Simulation summary

Task: estimate the r2SCAN on r2SCAN+rVV10 geometries result for a surface Si atom (bonded to H, 2 Si and 4 Ti; level with the adsorbate-free surface's top heavy atom) beside reacted SiHMe3 (split into C3H9Si (on Si and Ti) and H (on Si and Ti)) on clean (001) face of TiSi₂ in the C54 structure (at a coverage of 0.64/nm²) (remark: the thin slab distorts; the surface is metastable, as it has a lower form; other products may be lower).
Answer: ground-state Bader charge of Si -0.07 e and Bader charge of Si with the core hole (hole charge included) -0.73 e

Task: estimate the r2SCAN on r2SCAN+rVV10 geometries result for a surface Si atom (bonded to 4 Ni and Si, and to Al of the adsorbate; 0.1 Å above the adsorbate-free surface's top heavy atom) beside reacted AlH3(NMe3) (split into C3H11AlN (on Ni and Si) and H (on Si)) on NiSi(010) (clean surface, Pnma indexing, b = shortest axis) (at a coverage of 0.89/nm²) (remark: the thin slab distorts; the surface is metastable, as it has a lower form; other products may be lower).
Answer: ground-state Bader charge of Si -0.32 e and Bader charge of Si with the core hole (hole charge included) -0.93 e

Q: What does r2SCAN give for the vacancy–S complex (V_O–S_O) in α-quartz silica [P3₂21, no. 154] (charge 0, atom: Si with 2 O at 1.62 to 1.63 Å, 1 S at 2.09 Å and 1 Si at 2.39 Å, 1.3 Å from the defect)?
A: The ground-state Bader charge of Si is 2.31 e and the change in Si Bader charge relative to the perfect crystal is -0.92 e.

Q: What does r2SCAN on r2SCAN+rVV10 geometries give for a Si atom (bonded to O and 3 C) of intact adsorbed SiMe3(OMe) on am-HfO₂ with a surface OH concentration of 6.7 per nm² (at a coverage of 0.84/nm²) (remark: one small patch, and a learned potential made the glass)?
A: The ground-state Bader charge of Si is 2.90 e, the Bader charge of Si with the core hole (hole charge included) is 2.14 e and the screening electrons gained by the adsorbate with the core hole (Bader count, which overstates charge transfer) is 0.10.

Task: estimate the r2SCAN result for C on N's site next to C on N's site in β-Si3N4 [P63/m] (charge 0, on the N site with 3 Si at 1.73 Å, atom: Si with 3 N at 1.72 to 1.74 Å and 1 C at 1.88 Å, 1.9 Å from the defect).
Answer: ground-state Bader charge of Si 3.00 e and change in Si Bader charge relative to the perfect crystal -0.08 e

Q: What does r2SCAN on r2SCAN+rVV10 geometries give for a Si atom (in C2H6Si; bonded to 2 C, and to 3 W of the surface) of the adsorbed product of the step SiMe3* → SiMe2* + Me* (earlier: SiMe3(NMe2) dissociates at its bond to NMe2) on bare W(110) slab (at a coverage of 0.88/nm²) (remark: the product may have lower forms)?
A: The ground-state Bader charge of Si is 1.04 e, the Bader charge of Si with the core hole (hole charge included) is 0.24 e and the screening electrons gained by the adsorbate with the core hole (Bader count, which overstates charge transfer) is 1.20.

Task: estimate the r2SCAN result for a N monovacancy (V_N) in sinoite (disilicon dinitride oxide) (charge -1, atom: Si with 1 O at 1.65 Å, 2 N at 1.75 to 1.81 Å and 1 Si at 2.46 Å, 1.8 Å from the defect) (remark: the vacancy's electrons may be shared out unevenly).
Answer: ground-state Bader charge of Si 1.90 e and change in Si Bader charge relative to the perfect crystal -1.23 e

Task: estimate the r2SCAN on r2SCAN+rVV10 geometries result for a surface Si atom (bonded to 3 Co and 2 Si, and to Co of the adsorbate; level with the adsorbate-free surface's top heavy atom) beside reacted Co2(CO)8 (split into 2 × C4CoO4 (on Co and Si)) on pristine CoSi₂(111) terminated by a complete Si–Co–Si triple layer (at a coverage of 0.91/nm²) (remark: other products may be lower).
Answer: ground-state Bader charge of Si 0.56 e and Bader charge of Si with the core hole (hole charge included) -0.39 e

Task: estimate the r2SCAN result for an extra Si atom in amorphous Cu50Ta50 (relaxed from the largest voids, mean over sites) (remark: a learned potential made the glass).
Answer: Bader partial charge of silicon at rest, not at the saddle point -0.40 e, atomic volume of Si at its relaxed site from Bader analysis 14.3 Å3, on-site magnetic moment of silicon in its relaxed configuration 0.0 Bohr magnetons and minimum interatomic distance to Si at its resting site 2.25 Å

Q: What does r2SCAN give for Si migration by the vacancy mechanism in Os [P63/mmc] (on Os's site, paired with a vacancy of Os)?
A: The net Bader charge of the Si atom in the transition state is 1.05 e, the transition-state silicon magnetic moment is 0.0 Bohr magnetons, the relaxation volume at the saddle point is -2.9 Å3 and the closest Si-Os contact in the saddle-point configuration is 2.33 Å.

Q: What does r2SCAN give for substitutional Si on the C site (Si_C) in titanium carbide [Fm-3m, no. 225]?
A: The q_Bader(Si) is -0.88 e, the Si site moment, m(Si) is 0.0 Bohr magnetons, the relaxation volume ΔV_rel is 11.0 Å3 and the nearest Si–Ti separation is 2.33 Å.

Task: estimate the r2SCAN on r2SCAN+rVV10 geometries result for a surface Si atom (bonded to 2 H and 2 Si; 0.1 Å above the adsorbate-free surface's top heavy atom) beside reacted SF6 (split into F4S (with no bond to the surface) and 2 × F (on Si)) on Si(100)-(2×1), with one H on each dimer atom (coverage 0.85 per nm²) (remark: other products may be lower).
Answer: ground-state Bader charge of Si 1.30 e and Bader charge of Si with the core hole (hole charge included) 0.03 e